Simulation summary

* paratellurite (O2Te), (101) facet, 8.1 Å thick: HSE06 E_vac − E_CBM 3.36 eV
* zinc-blende SiGe (space group F-43m), (110) surface, 9.9 Å film, hydrogen-capped: PBE0@PBE ionization energy 5.26 eV
* NbO10Ta3 (space group Pm, no. 6): PBE (remark: doubtful) hole eff. mass (directional harmonic avg.) 5.207 m_e
* Na4SiGeS5O (space group Cm): PBE enthalpy of formation -1.12 eV atom⁻¹
* K2Li8TaNbO10 (space group P1): MACE-MPA-0 (machine-learned potential) atomic volume 11.5 A^3/atom
* Ag2KSbTe4 (space group I-42m, no. 121): RPBE hole eff. mass (directional harmonic avg.) 0.519 m_e
* LiO4Ti2 (space group Imm2, no. 44): PBEsol density of states within about 0.4 eV of the Fermi energy 0.228 states/eV per atom
* Ta2NbCo3Ge2Si (space group Amm2): SevenNet-l3i5 (machine-learned potential) Hill shear modulus 68.24 GPa, E_Hill 184.3 GPa, highest Gamma-point phonon wavenumber of the calculated cell 415.3 1/cm, ΔE_mix vs. P-62m Nb3Co3Ge2Si and P-62m Ta3Co3Ge2Si -1.419 meV/atom
* AuCuSn2 (space group P-6m2), neutral Au vacancy, 32-atom cell, from the pure elements: PBEsol (remark: doubtful: it includes the strain energy of another functional's geometry) formation energy E_f 1.18 eV
* Cd4Se5Zn (space group Cm, no. 8): PET-OMAD-S (machine-learned potential) atomic volume 26.9 A^3/atom
* InGaAlSb3 (space group P1), neutral Al vacancy (site 1 of 2), 24-atom cell, from the pure elements: SevenNet-0 (machine-learned potential) formation energy E_f 1.33 eV
* EuMnO2 (space group R-3m, no. 166): PBE (remark: not the ground state) calculated electronic band gap 0.00 eV